At the BEEF-vdW level, YIn2Te2S2 (space group Cm) shows a near-Fermi-level density of states (DOS, window half-width ≈ 0.2 eV) of 0.314 states/eV per atom.
At the LDA level, zirconium sulfocarbide (space group R3m) (remark: doubtful: the average over energy may be far from the value at the Fermi level itself, and can even change the other way) shows a near-Fermi-level density of states (DOS, window half-width ≈ 0.2 eV) of 0.113 states/eV per atom.
At the r2SCAN level, In2Al2N3As (space group Cm) shows a near-Fermi-level density of states (DOS, window half-width ≈ 0.2 eV) of 0.049 states/eV per atom.
At the PBEsol level, HfTe (space group P-6m2) (4 GPa) shows a near-Fermi-level density of states (DOS, window half-width ≈ 0.2 eV) of 0.115 states/eV per atom.
At the HSE12s level, MgZn8 (space group I4/mmm) shows a near-Fermi-level density of states (DOS, window half-width ≈ 0.2 eV) of 0.266 states/eV per atom.
At the HSE06 level, Y3Pd2Cu (space group P4/mmm) shows a near-Fermi-level density of states (DOS, window half-width ≈ 0.2 eV) of 0.553 states/eV per atom.
At the r2SCAN level, Ta3W2Mo (space group P2/m) shows a near-Fermi-level density of states (DOS, window half-width ≈ 0.2 eV) of 0.714 states/eV per atom.
At the optB88-vdW level, MgMoRu2 (space group P4/mmm) shows a near-Fermi-level density of states (DOS, window half-width ≈ 0.2 eV) of 0.545 states/eV per atom and a ⟨vF⟩ of 3.719 10⁵ m/s.
According to r²SCAN-L, TaWTi2C4 (space group Pmm2) has a near-Fermi-level density of states (DOS, window half-width ≈ 0.2 eV) of 0.756 states/eV per atom.
At the r²SCAN+D3(BJ) level, NbZr2SiC4 (space group P3m1) shows a near-Fermi-level density of states (DOS, window half-width ≈ 0.2 eV) of 0.373 states/eV per atom.
According to HSE06, VRu (space group P4/mmm) has a near-Fermi-level density of states (DOS, window half-width ≈ 0.2 eV) of 1.123 states/eV per atom and a ⟨vF⟩ of 4.142 10⁵ m/s.
According to LDA, Y3IrZn2Al3 (space group P-62m) has a near-Fermi-level density of states (DOS, window half-width ≈ 0.2 eV) of 0.927 states/eV per atom.
According to WC, V5Al (space group Cmmm) (at 10 GPa) has a near-Fermi-level density of states (DOS, window half-width ≈ 0.2 eV) of 0.981 states/eV per atom.
At the WC level, Ti2VSn (space group Ama2) shows a near-Fermi-level density of states (DOS, window half-width ≈ 0.2 eV) of 1.679 states/eV per atom.
According to HSE12s, LaRh2Zn2B (space group P4/mmm) has a near-Fermi-level density of states (DOS, window half-width ≈ 0.2 eV) of 0.272 states/eV per atom.
According to HISS+SOC, LaAgAl6 (space group P4/mmm) (on the lattice of SrAgAl6) has a near-Fermi-level density of states (DOS, window half-width ≈ 0.2 eV) of 0.206 states/eV per atom.